{"formula": "gaseous tetrakis(dimethylamino)germane (Ge(NMe2)4)", "case": "Ge atom (bonded to 4 N), isolated molecule", "xc": "PBEsol ΔSCF on r2SCAN+rVV10 geometries", "remark": "a 3p hole stands in for the 3d one", "vacuum-referenced Ge 3d5/2 core-level binding energy calibrated against one experimental peak [eV]": 35.83, "XPS chemical shift of Ge 3d5/2 vs. Ge bonded to 4 H in GeH4(g) [eV]": -1.02}